Computed values

Compound & Case & Theory & Remark & Mean As nearest-neighbour bond length [Å] & As offset from the regular lattice position [Å] & Total magnetic moment per dopant [Bohr magnetons] & Average distance from the original host atom to its nearest neighbors before substitution [Å] \\
\hline
HfS$_2$:As (space group P-3m1) with As substituting 1.04% of S, [As_S] = 3.1×10²⁰ cm⁻³ & bulk layered, periodic doping with neutral dopants, undoped r2SCAN+rVV10 lattice constants kept, 3m site & r2SCAN+rVV10 & not checked against measurements & 2.660 & 0.17 & 1 & 2.539 \\